{"compound": "Cd2SeTe", "space_group": "R3m, No. 160", "system": "(0001)-plane biaxial strain: -3%", "method": "PBEsol", "a-axis lattice constant [Å]": 4.317, "cell parameter along the c axis [Å]": 22.38, "crystallographic density Dx [g/cm^3]": 5.948, "average distance from each atom to its closest neighbor [Å]": 2.658, "d_min(Te–first shell) [Å]": 2.750, "largest Te–ligand distance in the first coordination shell [Å]": 2.796}
{"compound": "AlAs2Ga2Sb", "space_group": "Cm, No. 8", "method": "PBE", "a-axis lattice constant [Å]": 13.82, "unit-cell parameter b [Å]": 4.175, "cell parameter along the c axis [Å]": 5.887, "crystallographic density Dx [g/cm^3]": 4.731, "average distance from each atom to its closest neighbor [Å]": 2.516, "cell angle beta (conventional cell) [deg]": 115.1}